r²SCAN+rVV10 shifted to the HSE06 gap run on cesium mercury selenide Cs2Hg3Se4 (Ibam, orthorhombic) finished: a-axis refractive index at 589 nm = 2.71, refractive index along the b axis at 589 nm = 2.58, refractive index n in the crystallographic c direction at λ = 589 nm = 2.69
r²SCAN+U shifted to the HSE06 gap run on CsFeO8Se2 (P-3m1, trigonal) finished: ordinary refractive index at 589 nm = 1.76, refractive index n in the crystallographic c direction at λ = 589 nm = 1.75
r²SCAN shifted to the HSE06 gap+SOC run on Bi2SeTe2 (P2_1/m, monoclinic) finished: refractive index at 589 nm for light polarized almost perpendicular to the bc plane = 3.28, refractive index along the b axis at 589 nm = 4.07, refractive index (589 nm, 4° from c) = 4.69
r²SCAN+rVV10 shifted to the HSE06 gap run on Cs2IN3 (P4/mbm, tetragonal) finished: ordinary refractive index at 589 nm = 1.88, refractive index n in the crystallographic c direction at λ = 589 nm = 1.70
r²SCAN+rVV10 shifted to the HSE06 gap run on In4SSe3 (Pmn2_1, orthorhombic) finished: a-axis refractive index at 589 nm = 3.57, refractive index along the b axis at 589 nm = 3.25, refractive index n in the crystallographic c direction at λ = 589 nm = 2.96
r²SCAN shifted to the HSE06 gap run on NaBiF6 (sodium hexafluorobismuthate) (R-3, rhombohedral) finished: ordinary refractive index at 589 nm = 1.49, refractive index n in the crystallographic c direction at λ = 589 nm = 1.50
r²SCAN+U shifted to the HSE06 gap run on iron scandium oxide FeScO3 (P6_3/mmc, hexagonal) finished: ordinary refractive index at 589 nm = 2.22, refractive index n in the crystallographic c direction at λ = 589 nm = 2.18
r²SCAN shifted to the HSE06 gap run on HgCd(SCN)4 (cadmium mercury thiocyanate) (I-4, tetragonal) finished: ordinary refractive index at 589 nm = 2.13, refractive index n in the crystallographic c direction at λ = 589 nm = 1.84 [measured: refractive index 2.003 (at 530 nm, in the basal plane, 300 K), refractive index 1.7489 (single crystal, at 656.3 nm, along c, 293 K)]
r²SCAN shifted to the HSE06 gap run on potassium silver oxide K3Ag2O4 (Cmcm, orthorhombic) finished: a-axis refractive index at 589 nm = 2.86, refractive index along the b axis at 589 nm = 1.90, refractive index n in the crystallographic c direction at λ = 589 nm = 4.78
r²SCAN+rVV10 shifted to the HSE06 gap run on ZrTeS2 (P21/m) finished: refractive index along the b axis at 589 nm = 3.10, refractive index (589 nm, nearly ⊥ ab plane) = 3.29, real part of the refractive index at 589 nm with the electric field 4° off the a axis = 7.31
r²SCAN+U shifted to the HSE06 gap run on FeMn2O24P6V3 (P1, triclinic) finished: refractive index (589 nm, 27° from c) = 1.52, real part of the refractive index at 589 nm with the electric field 57° off the b axis = 1.75, real part of the refractive index at 589 nm with the electric field 25° off the a axis = 1.91
r²SCAN shifted to the HSE06 gap run on CLaO (C2/m, monoclinic) finished: refractive index along the b axis at 589 nm = 2.03, real part of the refractive index at 589 nm with the electric field 33° off the a axis = 2.04, refractive index (589 nm, 27° from c) = 2.21
r²SCAN+rVV10 shifted to the HSE06 gap run on CsKCa2Bi2 (P4mm) finished: ordinary refractive index at 589 nm = 3.26, refractive index n in the crystallographic c direction at λ = 589 nm = 3.43
r²SCAN shifted to the HSE06 gap run on zinc indium tin phosphide ZnIn2SnP4 (I-42m, tetragonal) finished: ordinary refractive index at 589 nm = 3.54, refractive index n in the crystallographic c direction at λ = 589 nm = 3.52
r²SCAN shifted to the HSE06 gap run on strontium palladium oxide SrPdO3 (Pnma, orthorhombic) finished: a-axis refractive index at 589 nm = 4.55, refractive index along the b axis at 589 nm = 4.59, refractive index n in the crystallographic c direction at λ = 589 nm = 4.48
r²SCAN+U+rVV10 shifted to the HSE06 gap run on potassium thallium vanadium chloride KTlVCl4 (I4mm, tetragonal) finished: ordinary refractive index at 589 nm = 1.87, refractive index n in the crystallographic c direction at λ = 589 nm = 1.88